Simulation summary

Formula & Space group & Case & Method & Remark & Result \\
\hline
hexagonal Al$_3$CuLiNiZr$_3$ & P$\bar{6}$2c & pressure: 6 GPa & DFT-r2SCAN & - & DOS near E$_F$ (about ±0.4 eV) 0.555 states/eV per atom \\
trigonal Al$_4$CN$_3$Ti$_8$ & P$\bar{3}$m1 & uniaxial strain ε = -1% along [1$\bar{1}$00] & optB86b-vdW & - & DOS near E$_F$ (about ±0.4 eV) 0.444 states/eV per atom \\
tetragonal IrSc$_3$Zn$_2$ & I4/mmm & +2% (001) biaxial strain & DFT-PBEsol & - & DOS near E$_F$ (about ±0.4 eV) 0.610 states/eV per atom; strain-induced change in total energy 6.735 meV per atom; mean in-plane stress σ$_∥$ (positive = tensile) 3.194 GPa \\
tetragonal Ag$_2$O$_4$Sc & I4$_1$/a & +2% (001) biaxial strain & mBEEF & doubtful: the average over energy may be far from the value at the Fermi level itself, and can even change the other way & DOS near E$_F$ (about ±0.4 eV) 0.517 states/eV per atom \\
La4ZnNi3O10 & P-1 & - & DFT-PBEsol & - & DOS near E$_F$ (about ±0.4 eV) 0.213 states/eV per atom; spin polarization around the Fermi energy -24.31 %; largest local magnetic moment (spin contribution) 1.140 μB \\
ZrNb6C2N5 & Imm2 & - & DFT-r2SCAN & - & DOS near E$_F$ (about ±0.4 eV) 0.410 states/eV per atom \\
CrCu3 & I4/mmm & on the lattice of CrAu3 & DFT (LDA) & - & DOS near E$_F$ (about ±0.4 eV) 0.437 states/eV per atom; largest local magnetic moment (spin contribution) 3.598 μB; magnetocrystalline anisotropy energy E$_{MCA}$ (positive favors an easy axis) -0.014 meV per atom; volumetric magnetocrystalline anisotropy K$_{mc}$ (positive for easy axis, negative for easy plane) -0.137 MJ/m³; μ$_{orb}$ of the most magnetic element -0.022 μB \\
tetragonal LaMnRuSi$_2$ & I$\bar{4}$m2 & - & DFT-r2SCAN & - & DOS near E$_F$ (about ±0.4 eV) 0.381 states/eV per atom; spin polarization around the Fermi energy 18.96 %; largest local magnetic moment (spin contribution) 3.223 μB \\
hexagonal AsGa$_2$Sb & P$\bar{6}$m2 & - & DFT-PBEsol & - & DOS near E$_F$ (about ±0.4 eV) 0.439 states/eV per atom \\
hexagonal MoSe$_8$Ta$_2$W & P$\bar{6}$m2 & - & SOGGA & - & DOS near E$_F$ (about ±0.4 eV) 0.367 states/eV per atom \\
La4YZr3Bi2Sb2 & C2 & - & DFT-HSE06 & - & DOS near E$_F$ (about ±0.4 eV) 1.045 states/eV per atom \\
monoclinic HfLa$_6$Sc$_2$ & C2/m & - & r2SCAN-L & - & DOS near E$_F$ (about ±0.4 eV) 1.461 states/eV per atom \\